First-principles data

Task: estimate the HISS result for Si on Al's site near the interface of Al2O3 on Si(001) (interface 2 (bottom Si(001) face against a-Al2O3), d = 2.5 Å into the Al2O3, site bonded to 4 O atoms) (remark: one site in one model; shallow levels aren't counted; includes a wider rearrangement of the stack).
Answer: equilibrium charge state for any Fermi level position in the Si gap 1 e

Task: estimate the DFT (r2SCAN) result for a regular Si atom (as a self-trapping site) near the interface of SiO2 on Si(001) (layer: amorphous SiO2, distance from interface 2: 4.0 Å, bonded atoms: 4 O) (remark: one site in one model; shallow levels aren't counted).
Answer: equilibrium charge state for any Fermi level position in the Si gap 0.00 e

Task: estimate the HISS result for Hf on Si's site near the interface of Hf0.5Zr0.5O2/SiO2 on Si(001) (0.8 Å into the amorphous SiO2 from interface 2, the first interface of SiO2 with Hf0.5Zr0.5O2, at a site bonded to 4 O) (remark: one site in one model; shallow levels aren't counted).
Answer: equilibrium charge state for any Fermi level position in the Si gap 0.00 e

Q: What does DFT (r2SCAN) give for V_O near an interface of HfO2/SiO2/Si(110) (1.9 Å past interface 1, in the a-SiO2 film covering the top (110) face of Si, site's bonded neighbours: 2 Si) (remark: one site in one model; shallow levels aren't counted)?
A: The equilibrium charge state for any Fermi level position in the Si gap is 0.00 e.

Q: What does hybrid DFT (HSE06) give for a Si dangling bond (backed by three Si, a model of the Pb1 centre) with added Br near the interface of Si4O5N2/Si(001) (1.1 Å deep in Si, measured from interface 2) (remark: one site in one model; shallow levels aren't counted; a lower structure may be missing)?
A: The equilibrium charge state for any Fermi level position in the Si gap is 0.00 e.